{"compound": "Co4ZnIn3", "space_group": "P4/mmm", "method": "DFT-LDA", "remark": "doubtful: it includes the strain energy of another functional's geometry", "formation enthalpy [eV/atom]": 0.03}